Simulation summary

compound, space group, case, functional, N(E) within ~0.2 eV of E_F [states/eV per atom]
vanadium molybdenum nitride VMoN₂, No. 194, "(112̄0)-oriented surface, slab thickness = 6.9 Å", GGA-PBE, 0.594